formula, system, method, "shortest ruthenium–copper distance, from the molecule to the surface [Å]"
bare Cu(111), "RuO4 adsorbed, 0.88 nm² cell", r²SCAN+rVV10, 2.66